First-principles data

At the r2SCAN ΔSCF level, the O atom (of those within 4 Å) whose 1s level changes most at an O vacancy (charge +2) in non-crystalline Ga-Zn oxide of metal composition Ga:Zn = 1:2 (remark: not checked against measurements; a learned potential made the glass; without the cell's charged background, about 0.2 eV higher per unit of positive charge; most sites include a lasting rearrangement of the glass) shows a core-level O 1s binding-energy shift (relative to its element's mean in the defect-free film, mean over 31 sites) of 0.33 eV, a core-level O 1s binding-energy shift (relative to its element's mean in the defect-free film, lowest of 31 sites) of -0.94 eV, a core-level O 1s binding-energy shift (relative to its element's mean in the defect-free film, highest of 31 sites) of 1.25 eV, a core-level O 1s binding-energy shift (relative to its element's mean in the defect-free film, mean over the 5 sites where it's bonded to 2 Ga and 1 Zn) of 0.58 eV, a core-level O 1s binding-energy shift (relative to its element's mean in the defect-free film, mean over the 4 sites where it's bonded to 2 Ga and 2 Zn) of 0.65 eV and a core-level O 1s binding-energy shift (relative to its element's mean in the defect-free film, mean over the 6 sites where it's bonded to 1 Ga and 2 Zn) of 0.14 eV.